rev-vdW-DF2//r2SCAN+rVV10 run on a-SiO2 with 4.1 OH/nm², reaction O-H* + O-AlMeCl* → (O)2AlCl* + CH4 (later ligand exchange; following O-H* + AlMe2Cl → O-AlMeCl* + CH4; the grafted Al is bonded to one O and one OH of the surface), 1.45 nm² cell (remark: r2SCAN+rVV10 missed its lab check on barriers; one patch of a glass that a learned potential made) finished: ΔE‡ = 1.29 eV, backward barrier from the adsorbed products = 1.46 eV
optB88-vdW//r2SCAN+rVV10 run on (2×1)-reconstructed Si(100) with each dimer capped by one NH2 and one H (NH2 groups all on the same side of the row), reaction NH2* + aniline → NHPh* + NH3, 1.18 nm² cell (remark: r2SCAN+rVV10 missed its lab check on barriers) finished: activation barrier from the adsorbed state = 1.46 eV, ETS − E(separated reactants) = 0.70 eV